DFT results

With HSEsol, we obtain for Sc$_2$GeSe [C2/m, No. 12] a mean atomic volume of 20 Å³ per atom.
Calculations on Ba$_2$Li [I4/mcm, No. 140] with PET-MAD-S 1.6 (machine-learned potential) yield a mean atomic volume of 50 Å³ per atom.